Computed values

C20H12CuN2O4 (space group #15) | r2SCAN+rVV10 | shear modulus of elasticity: 6.1 GPa | tensile modulus: 16.8 GPa | Poisson ratio (ν): 0.38 | mass density: 1.58 g/cm³ | bulk modulus: 20.0 GPa | universal anisotropic index: 22
Y2CuAl8 (space group P4/mmm) | DFT-r2SCAN | density of states at the Fermi level: 0.33 per eV per atom
Zr3AuP (space group Cmcm) | DFT-r2SCAN | unscreened free-electron (Drude) plasma energy: 2.99 eV | unscreened plasma energy (minimum over polarisation directions): 2.30 eV | lowest-energy plasmon: 16.39 eV | localized surface plasmon resonance quality factor −ε1/ε2 at 633 nm: 0.33 | solar absorptance αs (opaque): 44 % | daylight transmittance of a 10 nm film: 31 %
CrNbSe4 (chromium niobium selenide) (space group #187) | r2SCAN+rVV10 | Bader volume averaged over Cr sites: 10.5 Å³ | Bader volume averaged over Nb sites: 13.7 Å³ | Bader volume averaged over Se sites: 26.3 Å³
FePd5Te (iron palladium telluride) (space group #123) | DFT-r2SCAN | Te 5p electron count per atom (filled states): 4.1 | barycentre of the filled part of the Te 5p band referenced to the Fermi energy: -4.93 eV
intermetallic Ba2Au4Ga3Sn (space group #115) | DFT-r2SCAN | theoretical bandgap energy: 0.00 eV
intermetallic TaIr2 (space group #65) | DFT-r2SCAN | average interband ε₂ between 800 and 2500 nm: 29
Tl2CdNpCl8 (thallium cadmium neptunium chloride) (space group #10) | DFT-HSE06 | theoretical min. direct gap: 2.72 eV
RbPbBr3 (space group Cmcm) | r2SCAN + spin-orbit coupling | energy separation of the spin-split valence bands: 0.00 meV | coefficient α of the SOC-induced valence-band spin splitting: 0.00 eV Å | SOC-induced conduction-band spin splitting: 0.00 meV | conduction-band spin-splitting coefficient α: 0.00 eV Å
YTiGe (yttrium titanium germanide) (space group #139) | DFT-r2SCAN | plasma energy: 2.58 eV | rms electron group velocity at EF: 3.43 ×10⁵ m/s | ρ0λ product: 27.8 ×10⁻¹⁶ Ω m² | plasma frequency along the direction where it is lowest: 1.77 eV | largest intraband plasma frequency: 2.91 eV | resistivity–mean free path product along the best axis: 21.9 ×10⁻¹⁶ Ω m²
copper difluoride (space group #12) | r2SCAN+U | ΔEf: -1.85 eV per atom; vs observed: CuF2 (P21/c): formation enthalpy -128 kcal/mol (298 K)
CdNpF6 (space group R-3) | DFT-HSE06 | theoretical bandgap energy: 4.25 eV
Na3NpZr2S6 (sodium neptunium zirconium sulfide) (space group #12) | DFT-r2SCAN | magnitude of the Np spin magnetic moment with spin-orbit coupling: 3.34 μ_B
Sr2NpHfS6 (strontium neptunium hafnium sulfide) (space group #14) | DFT-r2SCAN | convex hull distance ΔE_hull: 9 meV/atom | cohesive energy per atom: 5.31 eV per atom | mass density: 5.23 g/cm³ | formation energy per atom including spin-orbit coupling: -2.102 eV per atom
LaIn2SnTe4 (space group P2/m) | r2SCAN+rVV10 | V/N: 33.3 Å³/atom
Mn2FeSnO6 (space group P1) | r2SCAN+U | effective mass mn* for electrons 20° away from the c axis: 1.7 m0 | me* (4° from [1−11]): 6.9 m0 | effective mass of electrons (25° from the normal to the a–c plane): 15 m0